When ScAl3O6 (R3) is calculated with DFT (r2SCAN), the heat of formation is -3.40 eV atom⁻¹.
When ordered Ca$_{0.5}$Sr$_{0.5}$SnO$_3$ (I-42m, No. 121) is calculated with MACE-MPA-0 (machine-learned potential), the heat of formation is -2.36 eV atom⁻¹.
We ran PBE+U on PbMnSiO$_4$ (Pnma, No. 62) and found that its heat of formation is -2.43 eV atom⁻¹.
When Fe$_7$Ru (Im-3m, No. 229) is calculated with MACE-MPA-0 (machine-learned potential), the heat of formation is 0.06 eV atom⁻¹.
We ran PET-OMat-S (machine-learned potential) on cesium magnesium bromide (P63/mmc, no. 194) and found that its heat of formation is -1.80 eV atom⁻¹.
When NiSb$_3$ (Im-3, No. 204) is calculated with SevenNet-l3i5 (machine-learned potential), the heat of formation is -0.17 eV atom⁻¹.
When GaAlO3 (R-3c) is calculated with PW91, the heat of formation is -2.39 eV atom⁻¹.
We ran MACE-MPA-0 (machine-learned potential) on NbRu$_2$Co$_3$ (P3m1, No. 156) and found that its heat of formation is 0.17 eV atom⁻¹.
When Gd$_5$In$_2$Bi$_6$ (P2/m, No. 10) is calculated with PBE+U, the heat of formation is -0.56 eV atom⁻¹.
When Hf$_4$N$_3$ (I4/mmm, No. 139) is calculated with DFT (PBEsol), the heat of formation is -1.69 eV atom⁻¹.
We ran DFT (LDA) on ScGaO$_3$ (Cm, No. 8) and found that its heat of formation is -2.94 eV atom⁻¹.
When WCrO$_6$ (P6/mmm, No. 191) is calculated with DFT (LDA), the heat of formation is -1.99 eV atom⁻¹.
We ran MACE-MPA-0 (machine-learned potential) on ordered Mg$_{0.5}$Cd$_{0.25}$Zn$_{0.25}$O (Pm, No. 6) and found that its heat of formation is -2.04 eV atom⁻¹.
We ran DFT (PBE) on As$_2$AlNP$_2$ (P3m1, No. 156) (remark: doubtful: it includes the strain energy of another functional's geometry) and found that its heat of formation is 0.32 eV atom⁻¹.
When In$_4$Sb$_3$N (P-43m, No. 215) is calculated with LAK, the heat of formation is -0.06 eV atom⁻¹.
We ran DFT (PBEsol) on EuAlGe (P-6m2) and found that its heat of formation is -0.61 eV atom⁻¹.